First-principles data

(101̄1)-oriented Al₇GaLa₇TlO₂₄ surface (space group R3) by DFT (r2SCAN) (remark: may be polar) → surface energy 1.55 J/m²
orthorhombic CaHfO3 (space group Pnma), (001) surface, slab: large by the study of adsorption in HSE06 (starting from r2SCAN's structures) → adsorption energy of OH by HSE06 1.14 eV
Ag₂RbSe₂ (space group P3̄m1) by DFT (r2SCAN) → calculated band gap 0.00 eV
Fe₅NiO₉ (space group P1̄) by r2SCAN+U → magnetic moment 0.40 μB per atom
(101̄1)-oriented NiAs-type PdSb surface by DFT (r2SCAN) → surface energy 0.78 J/m²
InP₄O₁₁ (space group P1̄) by r2SCAN+rVV10 → formation energy -2.15 eV per atom
(001)-oriented ScCsTe₄ surface (space group P4/nbm) by r2SCAN+rVV10 → ionization energy 0.83 eV
GaS (space group C2/m) by rev-vdW-DF2 → magnetic moment 0.00 μB per atom
Zn₃SeS₂ (space group Cc), hydrogen in an interstitial position by r2SCAN, against HSE06's band edges → defect's donor level, below the conduction-band bottom 1.10 eV, defect's deepest level, from the nearer band edge 1.10 eV, defect's acceptor level, above the valence-band top 1.88 eV, formation energy of interstitial H⁺ at the valence-band top 0.57 eV
MgIn2GeN4 (space group I-42m) by DFT (r2SCAN) → formation energy -0.38 eV per atom
(011)-oriented GaCu₃Ca₄ surface (space group Pmc2₁) by DFT (r2SCAN) → surface energy 0.70 J/m²
PtNi₂Ta (space group Pmn2₁) by DFT (r2SCAN) → formation energy -0.54 eV per atom
K2FeAlO4 (space group C2221), (111) surface by r2SCAN+U (remark: may be polar) → surface energy 1.00 J/m²
(102)-oriented ordered Ta₀.₅Nb₀.₅ surface (space group P4₂/mmc) by DFT (r2SCAN) → surface energy 2.41 J/m²
(202̄1)-oriented Pd₃Fe surface (space group P3̄m1) by DFT (r2SCAN) → surface energy 1.53 J/m²
AlGa₂Ta (space group I4/mmm) by DFT (r2SCAN) → density 9.33 g/cm³, cohesive energy 4.53 eV/atom, states at Fermi level 0.153 per eV per atom
MnCoO₂ (space group Pna2₁) by r2SCAN+U → volume 12.6 Å³ per atom
(201̄)-oriented TaYNd₂N₄ surface (space group C2/c) by RPBE → adsorption energy of N by RPBE 0.54 eV
CdTe₂ (space group Pnnm) by DFT-PBEsol → density 6.56 g/cm³, states at Fermi level 0.10 per eV per atom
Ti₈La₂Ca₅O₂₄ (space group Pm) by PBE0 → calculated band gap with spin-orbit coupling 4.59 eV, density 4.57 g/cm³, energy above competing phases 24 meV/atom
CaC2 (space group I4/mmm) by DFT (r2SCAN) → magnetic moment 0.00 μB per atom
Zn₂Li₅N₃ (space group R3̄m) by r2SCANh → calculated least direct gap 1.87 eV, density 3.49 g/cm³, energy above competing phases 19 meV/atom
Nb₃AuLa₁₂O₂₈ (space group Pm) by hybrid DFT (HSE06) → calculated band gap with spin-orbit coupling 2.80 eV, density 6.52 g/cm³, energy above competing phases 33 meV/atom
GdSAt (space group Pmmn) by hybrid DFT (HSE06) → calculated band gap 3.12 eV
In₂Ti₅B₈ (space group P6̄m2) by DFT (r2SCAN) → magnetic moment 0.00 μB per atom
(100)-oriented PdBeSe₂ surface (space group P4₂/mmc) by DFT (r2SCAN) → surface energy 0.73 J/m²
AlYO₃ (space group Ia3̄), site: Y1 by r2SCAN+U, at the ground state's structure → estimated depth of Ce³⁺'s 5d level below the conduction band 0.73 eV
MgCaS₂ (space group R3̄m) by hybrid DFT (HSE06) → calculated least direct gap 4.68 eV
AlPdF₇ (space group C222₁) by DFT (r2SCAN) → density 4.38 g/cm³, energy above competing phases 64 meV/atom, cohesive energy 3.95 eV/atom
AgVF6 (space group C2/m) by hybrid DFT (HSE06) → calculated least direct gap 2.17 eV
Mg8TiHg7 (space group Pmm2) by DFT (r2SCAN) → shear modulus 21 GPa, Young's modulus 56 GPa
Pd2Cu (space group I4/mmm), (102) surface by DFT (r2SCAN) → work function 4.95 eV